{"formula": "La2NiRh3Si4", "sg": "P-4m2", "xc": "r²SCAN", "volume scaling exponent of the magnetic moment": 4.36, "K [GPa]": 142}
{"formula": "holmium rhenium oxide Ho₃ReO₇", "sg": "C222₁, no. 20", "xc": "r²SCAN", "remark": "4f moments left out", "volume scaling exponent of the magnetic moment": 0.14, "K [GPa]": 158}